Calculated properties

double perovskite Ba2ScNbO6, (001)-plane biaxial strain: +1.6% by DFT (PBEsol) => ρ_calc 6.008 g/cc, mean nearest-neighbour (NN) spacing 2.189 Å, shortest Sc–neighbor distance in the first coordination shell 2.078 Å, maximum first-shell Sc–neighbour separation r_max 2.148 Å, strain perpendicular to the (001) plane -0.899 %
Ti2NbMoC4 [R3m] by DFT (PBE) => ρ_calc 6.574 g/cc, mean nearest-neighbour (NN) spacing 2.184 Å, length of lattice vector a 3.096 Å, lattice constant c 30.37 Å, average of the 6 shortest interatomic distances from the Ti site 2.179 Å
Ge1 Se4 Sn1 [Cmmm, no. 65] by DFT (PBE) => ρ_calc 5.271 g/cc, mean nearest-neighbour (NN) spacing 2.629 Å, length of lattice vector a 8.994 Å, cell parameter along the b axis 9.046 Å, lattice constant c 3.929 Å, average of the 3 shortest interatomic distances from the Se site 2.674 Å
Ga3 Sb5 Sc2 [Imm2, no. 44] by DFT (PBEsol) => ρ_calc 4.828 g/cc, mean nearest-neighbour (NN) spacing 2.692 Å, length of lattice vector a 4.372 Å, cell parameter along the b axis 22.15 Å, lattice constant c 6.448 Å, average of the 4 shortest interatomic distances from the Sc site 2.830 Å
cubic BaTiO3 [Pm-3m, no. 221], uniaxially strained by -1% along [001] by DFT (PBE) => ρ_calc 5.955 g/cc, mean nearest-neighbour (NN) spacing 2.173 Å, shortest O–neighbor distance in the first coordination shell 1.993 Å, maximum first-shell O–neighbour separation r_max 2.019 Å, mean ε_trans 0.287 %; vs experimental value: unstrained BaTiO3 (cubic, Pm-3m): density = 6.017 g/cm³ (above 393 K)
S3 Se1 Sn4 [Imm2, no. 44] by rev-vdW-DF2 => ρ_calc 5.445 g/cc, mean nearest-neighbour (NN) spacing 2.638 Å, length of lattice vector a 4.133 Å, cell parameter along the b axis 8.289 Å, lattice constant c 11.57 Å, average of the 5 shortest interatomic distances from the Sn site 2.878 Å
As2 Nb4 O1 [P-6m2, no. 187] by DFT (PBEsol) => ρ_calc 7.782 g/cc, mean nearest-neighbour (NN) spacing 2.301 Å, length of lattice vector a 3.474 Å, lattice constant c 10.97 Å, average of the 6 shortest interatomic distances from the As site 2.618 Å
SiSbI [P3m1] by rev-vdW-DF2 => ρ_calc 5.295 g/cc, mean nearest-neighbour (NN) spacing 2.816 Å, length of lattice vector a 4.029 Å, lattice constant c 6.175 Å, average of the 3 shortest interatomic distances from the Sb site 2.643 Å
wurtzite AlAs [P63mc] by DFT (PBE) => ρ_calc 3.594 g/cc, mean nearest-neighbour (NN) spacing 2.480 Å, length of lattice vector a 4.045 Å, lattice constant c 6.647 Å, average of the 4 shortest interatomic distances from the Al site 2.482 Å; vs experimental value: AlAs (F-43m): density = 3.79 g/cm³ (298 K)
O6 Si2 Ti1 [C2, no. 5] by DFT (PBE) => ρ_calc 2.405 g/cc, mean nearest-neighbour (NN) spacing 1.651 Å, length of lattice vector a 9.475 Å, cell parameter along the b axis 5.055 Å, lattice constant c 5.769 Å, β angle of the conventional unit cell 91.20 deg
bridgmanite (MgSiO3) [Pnma, no. 62], under 2.5 GPa by DFT (r2SCAN) => ρ_calc 4.150 g/cc, mean nearest-neighbour (NN) spacing 1.828 Å, shortest Mg nearest-neighbor distance 2.007 Å; vs experimental value: MgSiO3 (perovskite, orthorhombic Pbnm, Pnma) at ambient pressure: density = 4.107 g/cm³ (from unit cell)
Cs1 F6 Rb1 Zr1 [P-3m1, no. 164], ordered, space group P-3m1, 0% unlike pairs by DFT (PBEsol) => ρ_calc 4.288 g/cc, mean nearest-neighbour (NN) spacing 2.227 Å, length of lattice vector a 6.217 Å, lattice constant c 9.799 Å